Computed values

SiH2(NHtBu)2 adsorbed on fluorinated β-Ga2O3(010), with 2.9 terminal F and 8.7 bridging F per nm², adsorbed without dissociation, 0.49/nm² by r2SCAN+rVV10 (remark: the surface is metastable, as it has a lower form; at best metastable, as a reacted form is lower in r2SCAN+rVV10; a bond of the surface opens) → d<sub>min</sub>(N_ads-Ga_surf) 2.00 Å, shortest donor-H-to-acceptor distance in N-H···F hydrogen bonds from the adsorbate 1.66 Å, largest change in Si–N bond distance upon adsorption 0.135 Å, largest change in C–N bond distance upon adsorption 0.080 Å, largest change in N–H bond distance upon adsorption 0.033 Å
HNMe2 adsorbed on amorphous InGaZnO4 with 6.9 OH per nm², adsorbed without dissociation, 0.86/nm² by r2SCAN+rVV10 (remark: one small patch, and a learned potential made the glass; the surface is metastable, as it has a lower form) → d<sub>min</sub>(N_ads-Ga_surf) 2.18 Å, shortest donor-H-to-acceptor distance in N-H···O hydrogen bonds from the adsorbate 1.97 Å, largest change in C–N bond distance upon adsorption 0.020 Å, largest change in N–H bond distance upon adsorption 0.013 Å